compound & space group & functional & largest spin moment within a sphere [μB] & best other order less best altermagnet [meV per magnetic atom] \\
\hline
CrTa2O5N & Pmn21 & r2SCAN+U & 2.45 & -1.4 \\